tantalum chromium germanide Ta2Cr3Ge (R-3m) | r2SCAN | net magnetic moment 0.00 μB per atom
BiGaGe7O18 (P-1) | an estimate of the branch point (r2SCAN) | height of the branch point above the valence-band top 2.61 eV
rock-salt KI (110)/cubic Cs2PtCl6 (110) interface, lattice match 2 | r2SCAN+rVV10 | work of separation 0.337 J/m² | shortest distance across 3.37 Å | interface dipole 0.0860 eV
Cr (110)/rhombohedral trifluoride-type AlF3 (11−20) | r2SCAN+rVV10 | spacing 1.74 Å
cubic InAs (110)/monoclinic As2Te3 (201) interface | r2SCAN+rVV10 | work of separation 0.293 J/m² | shortest distance across 3.03 Å | interface dipole 0.340 eV
sillenite Bi12SiO20 (100)/cubic KBr (100) interface | r2SCAN+rVV10 | work of separation 0.394 J/m² | shortest distance across 2.57 Å | interface dipole 0.143 eV
TiS2 contact to ML MoSSe (S side down) | r2SCAN+rVV10 with HSE06 band edges (remark: this method failed a lab check: a barrier's change between two contacts, against spectra) | electron barrier 1.40 eV | hole barrier 0.552 eV
rock-salt LaBi (100)/cubic CaO (100) interface | r2SCAN+rVV10 with HSE06 band edges (remark: this method failed a lab check: a barrier's change between two metals on one substrate) | electron barrier 1.90 eV | hole barrier 3.41 eV
Fm-3m CaO(100) on Imm2 SrSi6N8(100) | r2SCAN+rVV10 with HSE06 band edges | valence offset (film less substrate) -1.76 eV | conduction offset (film less substrate) -0.886 eV
cubic PbTe (100) grown on trirutile MgTa2O6 (100) | r2SCAN+rVV10 with HSE06 band edges | valence offset (film less substrate) 3.91 eV | conduction offset (film less substrate) -0.145 eV
Ga7AlSb8 (F-43m) | HSE06 | computed band gap with spin-orbit coupling 0.69 eV
bcc Cr (100)/cubic CaS (100) interface | r2SCAN+rVV10 (remark: this method failed a lab check: work of separation) | work of separation 0.725 J/m²
zircon-type HfSiO4 (101) grown on cubic CdTe (110) | r2SCAN+rVV10 with HSE06 band edges | valence offset (film less substrate) -2.35 eV | conduction offset (film less substrate) 3.65 eV
R-3m CuAlO2(01-12) on I4/m Ba2CaWO6(112) | r2SCAN+rVV10 with HSE06 band edges | valence offset (film less substrate) 1.62 eV | conduction offset (film less substrate) 0.869 eV
yttrium beryllium carbide YBe2C4 (Cmcm) | PBEsol | bulk modulus 122 GPa
TaN/AlP (001) Schottky contact | r2SCAN with HSE06 band edges (remark: this method failed a lab check: a barrier's change between two contacts on one III–V crystal; this method failed a lab check: a barrier's change between two nitrides or other such compounds on Si or Ge) | electron barrier 1.06 eV | hole barrier 1.20 eV